## osbornite (titanium mononitride), isolated O impurity
r²SCAN results
N-site substitutional solution enthalpy of O: -4.61 eV
E_sol(O_N) at the solubility limit: 0.03 eV
volume change per O atom substituting for N: 1.0 Å3

## ZnReSiO2N2 in P-4m2, (001)-oriented surface
r²SCAN results
remark: may be polar
surface energy σ: 1.75 J/m2

## Sc6Ni16Si7 in Fm-3m
r²SCAN results
remark: the magnetic order is undecided
net magnetic moment μ: 0.03 Bohr magnetons per atom

## KCuAu4 in Cmmm, (201)-oriented surface
r²SCAN results
WF: 3.96 eV

## AlIr2O6 in P21/c
r²SCAN results
calculated electronic band gap: 0.00 eV

## La24V7BO48 in Pm
HSE06 results
calculated electronic band gap: 2.62 eV

## Sc5Bi4Te in I4/m, (001)-oriented surface
r2SCAN+rVV10 results
WF: 3.87 eV

## Y3Ni2RhSb3 in Imm2, (132)-oriented surface, spin-restricted
PBEsol results
surface energy σ: 1.33 J/m2

## Sm3Ru2In in Cmcm, (131)-oriented surface
r2SCAN+rVV10 results
surface energy σ: 1.26 J/m2

## Hf3Te2 in I4/mmm
r2SCAN+D4 results
D_calc: 10.43 g/cm³
formation energy with respect to competing phases: -35 meV/atom
DOS at the Fermi level: 0.37 per eV per atom

## Ba2Mg4Cu6Si3 in R-3m
r²SCAN results
modulus of rigidity (G): 30 GPa
E: 73 GPa

## AlNbO3 in P-62m
r²SCAN results
calculated electronic band gap: 1.51 eV

## CdIn6SnTe8Se4 in P1
r2SCAN+rVV10 results
D_calc: 5.56 g/cm³
formation energy with respect to competing phases: 52 meV/atom
cohesive energy: 3.01 eV/atom

## ScAl3C3 in P63/mmc
r²SCAN results
high-frequency dielectric constant ε_∞ (r2SCAN): 9.89

## calcium tungsten oxide (CaWO4) in P2/c
HSE06 results
calculated electronic band gap: 4.97 eV

## Li4OCl2 in I4/mmm
r²SCAN results
cell volume per atom: 13.2 Å3/atom

## beta-gallium monosulfide
DD-r2SCANH with spin-orbit coupling results
energy by which the lowest direct gap exceeds the band gap with the DD-r2SCANH functional: 0.31 eV

## Bi2MgO5 in Pbca
r²SCAN results
net magnetic moment μ: 0.00 Bohr magnetons per atom

## Ga2AlS4 in R-3m
r2SCAN+rVV10 results
formation enthalpy: -0.94 eV/atom

## Ni2ZnGe in Fm-3m, (110) surface, slab: large
r²SCAN results
adsorption energy E_ads of H at the r2SCAN level: -0.49 eV

## Bi2OS2 in Cmcm
r2SCAN+D4 results
D_calc: 7.58 g/cm³
formation energy with respect to competing phases: 21 meV/atom

## ordered In0.5Al1.5Te3 in P1
r2SCAN+rVV10 results
D_calc: 4.86 g/cm³
cohesive energy: 3.39 eV/atom

## Ca3Sc8In3S16 in P63/mmc, (10-10)-oriented surface
r2SCAN+rVV10 results
surface energy σ: 0.81 J/m2

## Ga2SiSe4 in I222
r2SCAN+rVV10 results
formation enthalpy: -0.48 eV/atom

## indium(III) antimonide-I
HSE06 results
calculated lowest direct bandgap: 0.37 eV
calculated fundamental gap including spin–orbit effects: 0.11 eV
lab value: band gap 0.17 eV (ZnS type, 298 K), band gap 0.17 eV (sphalerite, 300 K, direct)

## CuMg16Hg16S32 in P2, spin-restricted
r²SCAN results
D_calc: 4.94 g/cm³
cohesive energy: 2.93 eV/atom
DOS at the Fermi level: 0.046 per eV per atom

## MgHf2Ti3N6 in C2/m
r²SCAN results
net magnetic moment μ: 0.00 Bohr magnetons per atom

## V3N2 in R-3c, (11-23)-oriented surface
r²SCAN results
surface energy σ: 2.23 J/m2

## Hf in P4132
r²SCAN results
D_calc: 13.17 g/cm³
formation energy with respect to competing phases: 146 meV/atom
cohesive energy: 6.22 eV/atom
DOS at the Fermi level: 0.88 per eV per atom
lab value: Hf (alpha, hcp, P63/mmc): density 13.09 g/cm³; Hf (α, A3, P63/mmc): cohesive energy 148 kcal/mol, or 6.418 eV per atom (heat of sublimation at 298 K)

## V2O5·3H2O in P1
r2SCAN+rVV10 results
calculated electronic band gap: 1.74 eV

## NiTh2N3 in Immm
r2SCAN+rVV10 results
largest site-resolved magnetic moment: 0.37 μ_B
μ_0M: 0.00 T
absolute DOS spin polarization at E_F: 0.00 %
ferromagnetic stabilization energy relative to the lowest competing magnetic order: -14 meV per magnetic atom

## vanadium diarsenide (VAs2) in C2/m
r²SCAN results
net magnetic moment μ: 0.00 Bohr magnetons per atom